DFT results

compound & space group & theory & shear modulus [GPa] & Young's modulus [GPa] & Poisson ratio & density [g/cm³] & hydrostatic bulk modulus [GPa] & universal anisotropy index \\
\hline
BaAgAs & P6$_3$/mmc & r2SCAN+rVV10 & 34.3 & 84.8 & 0.24 & 6.49 & 51.5 & 0.24 \\
Ba$_5$SnGe$_2$ & I4/mcm & r2SCAN meta-GGA & 16.3 & 40.4 & 0.24 & 4.91 & 25.4 & 0.23 \\
V$_6$CuAl$_5$ & Immm & r2SCAN meta-GGA & 91.4 & 220 & 0.20 & 4.88 & 123 & 0.85 \\
Ca2HfS4 & Pbam & r2SCAN meta-GGA & 33.6 & 85.7 & 0.28 & 4.05 & 63.1 & 0.46 \\
TiRh$_4$Pt$_4$ & Cm & r2SCAN meta-GGA & 123 & 320 & 0.30 & 15.8 & 265 & 0.39 \\
Zr3Pd2Si4 & C2/m & r2SCAN meta-GGA & 67.0 & 176 & 0.32 & 6.64 & 158 & 0.95 \\
SrLaAuSi$_3$ & Fmmm & r2SCAN meta-GGA & 56.0 & 137 & 0.22 & 6.14 & 80.5 & 0.21 \\
V$_2$SnC MAX phase & - & r2SCAN meta-GGA & 81.6 & 204 & 0.25 & 7.14 & 138 & 0.02 \\
MnSnTeO$_6$ & P-31c & r2SCAN+U & 57.9 & 151 & 0.30 & 5.98 & 115 & 0.67 \\
PtZn$_2$ & Cmcm & r2SCAN meta-GGA & 57.7 & 154 & 0.34 & 12.8 & 156 & 0.85 \\
Ta$_2$Pd$_4$Pt & C2/m & r2SCAN meta-GGA & 82.9 & 223 & 0.34 & 15.1 & 235 & 0.93 \\
Y$_3$Cu$_2$Al$_9$ & Immm & r2SCAN meta-GGA & 64.8 & 157 & 0.21 & 4.13 & 89.1 & 0.09 \\